Computed values

ωB97M-V//ωB97X-D3(BJ) predicts that the gas-phase dissociation HfF3(NMe2)⁺ → HfF2(NMe2)⁺ + F (remark: not checked against measurements; a structure keeps a stray imaginary mode) has a D(0 K) of 5.18 eV. HSE06 on r2SCAN geometries predicts that an O atom (bonded to 1 Ga and 3 Zn; 2.68 Å from the defect) at an O vacancy (charge 0; the missing O was bonded to 1 Ga and 2 Zn; nearest metals Zn at 1.4 Å, Ga at 1.5 Å, Zn at 2.2 Å, Ga at 3.2 Å and Ga at 3.5 Å) in amorphous Ga-Zn oxide (Ga:Zn = 1:2) (remark: such values missed their lab check; a learned potential made the glass) has a C_Q (e²qQ/h) of ¹⁷O of 2.49 MHz. r2SCAN+rVV10 predicts that the reaction Ru(EtCp)2 → C14H17Ru* + H* (by C-H scission; Ru(EtCp)2 = bis(ethylcyclopentadienyl)ruthenium) at a full inhibitor layer of 2,2,6,6-tetramethyl-3,5-heptanedione (enol) (bound by Hthd → C11H19O2* + ½ H2; 1.9 per nm²) on bare (0001) face of ruthenium (cell footprint 1.57 nm²) (remark: an unconfirmed saddle) has a d(C–H) of the reacting pair at the TS of 1.73 Å, a d(H–Ru) of the reacting pair at the TS of 2.04 Å and a d(C–Ru) of the reacting pair at the TS of 2.34 Å. rev-vdW-DF2//PBE0-D3(BJ) predicts that the gas-phase reaction Al(CH3CH(CH2)CH3)I2 → AlHI2 + CH3C(CH2)CH3 (remark: the same calculation in ωB97M-V missed its lab check) has a molar enthalpy of reaction at 298 K of 104.3 kJ mol⁻¹. ωB97M-V//ωB97X-D3(BJ) predicts that gaseous RhBr (name: rhodium monobromide) has an energy change of the cation on relaxation from the neutral geometry of -0.03 eV and a negative-ion energy change on relaxing from the neutral's geometry of 0.00 eV. LAK + Boltzmann transport with a constant mean free path gives CsAgCl3 [I4/mmm] (r2SCAN structure) (remark: the same calculation in r2SCAN missed its lab check; without dispersion, so weakly bound layers or chains may lie too far apart; the mean Hall coefficient's sign depends on the scattering that is assumed; so anisotropic that a polycrystal's value can lie far from the mean) an ordinary Hall effect (OHE) coefficient in a weak a-axis magnetic field at 295 K (negative for electrons) of 21.4 ×10⁻¹⁰ m³/C, an initial slope dρ_H/dB of the ordinary Hall resistivity at 295 K for B ∥ c (negative if electron-like) of -52.8 ×10⁻¹⁰ m³/C and a directionally averaged low-field Hall coefficient R_0 at T = 295 K of -3.33 ×10⁻¹⁰ m³/C. PBEsol gives Ta at the Mo(110)/N-terminated wurtzite AlN(000-1) coincidence interface (area per solute 0.84 nm², supercell with 6:5 surface cells, rotation angle 19.5°, in-plane strains in AlN of 1.4% and -0.6%) (remark: the same calculation in r2SCAN missed its lab check; an idealized interface, with no sites tried inside the AlN) a ΔW_sep per solute atom (Rice-Wang), solute on the Mo fracture surface, negative for embrittlement of 0.18 eV. r2SCAN gives Na on Hf's site in monoclinic HfO2 [P21/c] (net spin 0 μB at charge -1 and 1 μB at charge -2) (remark: one charge is never the lowest (negative U); one vibration describes it poorly; such values missed their lab check) an accepting-mode phonon energy ħΩ for charge state -1, along the -1/-2 configuration coordinate of 56 meV and an accepting-mode phonon energy ħΩ for charge state -2, along the -1/-2 configuration coordinate of 52 meV. r2SCAN+rVV10 gives the reaction PH2* → PH* + H* (decomposition of an adsorbed fragment; the group's H moves to a surface Si atom that is two bonds from its site, and its P atom bonds to a surface Si atom that is two bonds from its site) at the two atoms of one dimer (Si-PH2 and Si-H) on otherwise bare Si(001)-(2×1) strained +3.0% in plane (cell cross-section 2.51 nm² parallel to the surface) (remark: this method missed its lab check on barriers; a bare dimer is flat rather than buckled in some state; a spin crossing wasn't calculated; on this stretched face a flat dimer may be lower) an activation barrier from the start of the path of 0.82 eV and an overall energy barrier (largest rise from any state to a later one) of 0.82 eV. CCSD(T)//PBE0-D3(BJ) predicts that the gas-phase reaction BiF3 + NH3 → BiF2(NH2) + HF (remark: not checked against measurements) has a reaction enthalpy change, ΔH_rxn (298 K) of 49.6 kJ mol⁻¹. r2SCAN+rVV10 gives a surface Ti atom (bonded to 5 N, and to Br of the adsorbate; 0.1 Å below the adsorbate-free surface's top heavy atom; one of 4 alike) beside intact adsorbed HfBr4 on pristine TiN (100) facet (coverage = 0.86/nm2) a d_min(Ti–N) of 2.05 Å, a max. Ti-N bond distance of 2.23 Å and a titanium–bromine bond distance to the adsorbate of 2.76 Å. r2SCAN predicts that ZrO2 in the polar orthorhombic Pca2_1 phase ((101)-oriented film, ε = +2% (biaxial), monodomain, x1 along the long cell axis, x3 along P referenced to fluorite) (remark: not checked against measurements) has an out-of-plane d33,f of a substrate-clamped film of -3.15 pm/V. r2SCAN on r2SCAN+rVV10 geometries predicts that bare Cu(110) has an electron work function of 4.47 eV. CCSD(T)//ωB97X-D3(BJ) predicts that the gas-phase dissociative electron attachment e⁻ + InMe(PH3) → In(PH3) + CH3⁻ (remark: not checked against measurements) has a thermochemical threshold E_th(0 K) of 2.24 eV. r2SCAN-D4/SMD//B3LYP-D4 predicts that the aqueous cleavage of the Si-O bond of Si(OH)2-O in the ring Si(OH)2O(SiH2O)3 (a cluster model of SiO2) by water (3 further explicit waters, in pure water, associative path) (remark: this method missed its lab check) has a Gibbs free energy of the reactant complex relative to the separated reactants at 25 °C of 7.8 kJ mol⁻¹, a Gibbs free energy change at 25 °C from the separated reactants to transition state 1 (Si-O bond-forming step) of 52.7 kJ mol⁻¹, a free energy of intermediate 1 (adduct) at 25 °C with respect to the separated reactants of 49.4 kJ mol⁻¹, a Gibbs free energy of the second intermediate (adduct) relative to the separated reactants at 25 °C of 75.1 kJ mol⁻¹ and a ΔG of the product complex vs. separated reactants (25 °C) of 22.2 kJ mol⁻¹. r2SCAN gives the tetragonal (P42/nmc) phase of Hf0.5Zr0.5O2 doped with Gd on 6.25% of cation sites, with 1.56% of the O sites vacant for charge compensation (fully relaxed, single Hf15Zr15Gd2O63 SQS) (remark: not checked against measurements; the tetragonal cell has distorted in this method; 4f levels left out) a theoretical band gap (counting any defect levels) of 4.52 eV. r2SCAN+rVV10 gives the reaction Si-CH3 + NH3 → Si-NH2 + CH4 of one molecule with one Si-CH3 bond in hydrogenated amorphous SiC with 42 atomic percent hydrogen (simulated as Si40C44H60) (at one 1.86 Å bond picked for a low product, with the attacked Si bonded to 4 C, and the leaving C to 3 H and 1 Si at angles of 107°, 113° and 114° to the bond) (remark: this method missed its lab check on reaction energies; the glass is a bond-switching model) a ΔG of reaction with the byproduct outgassed at 25 °C, 1 bar per gas of -0.82 eV, a ΔG of reaction with the byproduct outgassed at 400 °C, 1 bar per gas of -0.79 eV and a ΔG of reaction with the byproduct outgassed at 900 °C, 1 bar per gas of -0.75 eV. harmonic free energies on optB88-vdW//rev-vdW-DF2 gives the NH3 adlayer on the Si-terminated Mo5Si3(110) surface (1.01 nm² of surface per periodic cell) (remark: not checked against measurements; rough, and ignores reactions) an equilibrium coverage at 200 °C and 10 Pa NH3 of 0.0 per nm², an equilibrium coverage at 300 °C and 10 Pa NH3 of 0.0 per nm² and an equilibrium coverage at 400 °C and 10 Pa NH3 of 0.0 per nm². PBEsol + Boltzmann transport with a constant mean free path predicts that GaNi2Lu6 [Immm] (relaxed using the r2SCAN functional, a the shortest axis and c the longest) (remark: not checked against measurements) has a transverse orbital magnetoresistance Δρ/ρ at Bλ = 100 T nm (averaged over three axes) of 4.4 %, a transverse orbital magnetoresistance Δρ/ρ at Bλ = 1000 T nm (averaged over three axes) of 95 %, an orbital magnetoresistance with field parallel to current (average of three axes, B times mean free path = 100 T nm) of 2.1 % and an orbital magnetoresistance with field parallel to current (average of three axes, B times mean free path = 1000 T nm) of 32 %. r2SCAN gives off-center B on Rh's site in RhSi [Pnma] a point-defect relaxation volume from a 192-site supercell calculation of 1.2 Å3, a shortest defect–Si distance of 2.06 Å, an off-centre displacement of the B defect atom from its site of 1.43 Å and a net atomic charge of the B defect atom from Bader analysis of -1.06 e. r2SCAN gives an In atom (neighbours O at 2.05, 2.11, 2.18 and 2.28 Å; nearest metal Zn at 2.91 Å; 2.23 Å from the defect) at an O vacancy (charge +1; the missing O was bonded to 2 In and 1 Ga; nearest metals Ga at 1.7 Å, In at 2.2 Å, In at 2.4 Å, Ga at 3.2 Å and Zn at 3.4 Å) in amorphous In-Ga-Zn-O (In:Ga:Zn = 3:1:2) (remark: a learned potential made the glass; it may ionize in a larger cell; this form is never the stable one in HSE06) a local s spin magnetization inside the PAW sphere of 0.028 electrons, a p-orbital spin population in the atom's PAW sphere of 0.035 electrons and an on-site d spin population (PAW sphere) of 0.019 electrons. PBE0-D3(BJ) on r2SCAN+rVV10 geometries gives the reaction Si-C + H2O → Si-OH + H-C of one molecule with one Si-C bond in amorphous Si46N32C26H28 (SiCN:H, [H] = 21 at.%) (at one 1.92 Å bond picked for a low transition state, with the attacked Si bonded to 1 H, 1 N and 2 C, and the leaving C to 1 H and 3 Si at angles of 97°, 112° and 133° to the bond) (remark: barely checked against measurements; the glass is a bond-switching model; other bonds change too; this glass's gap and easiest reactions may be those of defects; probably about 0.2 eV too low, to judge by coupled cluster on molecules) an E(TS) − E(free molecule) − E(empty glass) of 0.06 eV and an activation energy relative to the molecule's lowest-energy state next to the bond of 0.58 eV. RPBE on r2SCAN geometries gives ruthenium at the nitrogen position in VN (vanadium nitride) [P-6m2] (remark: not checked against measurements) a defect formation energy of dissolved Ru, chemical potentials set by bulk Ru and N2 of 8.73 eV. r2SCAN + SOC predicts that tetragonal tin monophosphide (remark: not checked against measurements) has an EPC constant λ of 0.373, a λ_tr along the a axis of 0.439, a transport electron-phonon coupling strength λ_tr for current along c of 0.369 and a logarithmic average phonon frequency ω_log of 18.0 meV.